Simulation summary

[HSE06] interstitial-type H defect near the boundary of non-crystalline ZrO2 on non-crystalline Al2O3, 1.4 Å into the amorphous Al2O3 from interface 2, bonded to 1 O at charge +1, bonded to 1 Zr at charge -1 (remark: one site in one model; shallow levels aren't counted; includes a wider rearrangement of the stack; its depth differs with its charge): stable charge state at the VBM of amorphous ZrO2 = 1 e, stable charge state at the CBM of amorphous ZrO2 = -1 e